DFT results

[VO2(C2H4NO2)(H2O)] species in an aqueous medium, distorted trigonal bipyramidal, singlet, ligand bound by 1 amine N and 1 carboxyl O; ligand, in any protonation state: glycinate by ωB97M-V/SMD//B3LYP-D4 with no outer waters → intrinsic atomic orbital partial charge on vanadium 1.40 e, intrinsic atomic orbital charge on the glycinate ligand -0.37 e, average oxo ligand charge (IAO) -0.62 e, IAO charge on the water ligand 0.21 e, charge of the most positive hydrogen atom in the intrinsic atomic orbital basis 0.450 e
aqueous [VF2(H2O)4]⁺, octahedral, triplet by ωB97M-V/SMD//B3LYP-D4 with no outer waters → intrinsic atomic orbital partial charge on vanadium 1.54 e, mean IAO ligand charge ⟨q(F)⟩ -0.61 e, mean IAO partial charge on the H₂O ligands 0.17 e, charge of the most positive hydrogen atom in the intrinsic atomic orbital basis 0.446 e, electron spin population at the vanadium centre 1.94
aqueous [VO2(H2PO4)(H2O)3], distorted octahedral, singlet, ligand bound by 1 phosphoryl O, protonated at phosphoryl O ×2; ligand, in any protonation state: phosphate by ωB97M-V/SMD//B3LYP-D4 with no outer waters → intrinsic atomic orbital partial charge on vanadium 1.40 e, IAO fragment charge of the H2PO4 ligand -0.59 e, average oxo ligand charge (IAO) -0.58 e, mean IAO partial charge on the H₂O ligands 0.12 e, charge of the most positive hydrogen atom in the intrinsic atomic orbital basis 0.448 e
[VO2(O2)(OH)]²⁻ dissolved in water, roughly trigonal bipyramidal, singlet, ligand bound by 2 O; ligand, in any protonation state: peroxide by ωB97M-V/SMD//B3LYP-D4 with no outer waters → intrinsic atomic orbital partial charge on vanadium 1.37 e, IAO fragment charge of the O2 ligand -1.12 e, average oxo ligand charge (IAO) -0.84 e, IAO charge on the hydroxide ligand -0.57 e, charge of the most positive hydrogen atom in the intrinsic atomic orbital basis 0.380 e